Computed values

| Formula | Space group | System | Method | Remark | Result |
|---|---|---|---|---|---|
| Sr2PdSi | Amm2 | - | r²SCAN | - | energy of formation -0.6 eV/atom |
| LaScAgZn | F-43m | - | r²SCAN | - | electrons per atom (filled shells, Ag 4d) 9.7; band centre from the Fermi level (filled shells, Ag 4d) -5.15 eV; electrons per atom (filled shells, Zn 3d) 9.9; band centre from the Fermi level (filled shells, Zn 3d) -7.17 eV |
| Ti2CrSi6 | C222 | - | r²SCAN | metallic, and in good metals electrons carry most of the heat | bulk over shear modulus 1.19; longitudinal sound speed 8.92 km/s; transverse sound speed 5.62 km/s; mean sound speed 6.18 km/s; Debye temperature 779 K; minimum lattice thermal conductivity 2.0 W/(m K) |
| BaYbFe4O7 | P21 | - | r²SCAN+U | - | mean Bader charge (Ba) 1.58 e; mean Bader charge (Yb) 2.10 e; mean Bader charge (Fe) 1.47 e; mean Bader charge (O) -1.36 e |
| ScSbTe3 | Pnma | Mössbauer hyperfine parameters of 121Sb | r²SCAN+rVV10 | - | isomer shift against InSb (Sb) -5.14 mm/s; quadrupole coupling (Sb) 4.94 mm/s; field gradient Vzz (Sb) -11.3 ×10²¹ V/m²; field gradient's asymmetry (Sb) 0.25 |
| Rb2Ag(BF4)F2 | P1 | - | HSE06 | - | calculated least direct gap 5.21 eV; calculated band gap with spin-orbit coupling 4.98 eV |
| GeSeF | C2/m | - | r²SCAN+rVV10 | - | bulk modulus 16 GPa |
| ordered VW0.5Mo0.5 | F-43m | - | r²SCAN | - | interband ε2 (3 eV) 19; interband ε2 (5 eV) 16 |